DFT results

When Mn4Mo in #87 is calculated with DFT (PBEsol), the net magnetic moment μ is 0.84 μ_B/atom.